- clean Mo(110), one impact of a neutral 5 eV Cl atom, normally incident on a substrate at 0 K, aimed 0.1 Å off the outermost molybdenum atom, along a line 0.10 Å from top-layer molybdenum and 1.47 Å from molybdenum 2.1 Å beneath the top, depths from the outermost substrate atom, negative on the vacuum side: r2SCAN molecular dynamics (remark: one trajectory, not a mean) rise in potential energy 1.3 fs into the simulation -2.00 eV, rise in potential energy 11.2 fs into the simulation -3.07 eV, rise in potential energy 20.5 fs into the simulation -3.60 eV, rise in potential energy 31.4 fs into the simulation 3.48 eV, rise in potential energy 37.1 fs into the simulation 0.09 eV, rise in potential energy 53.1 fs into the simulation -1.47 eV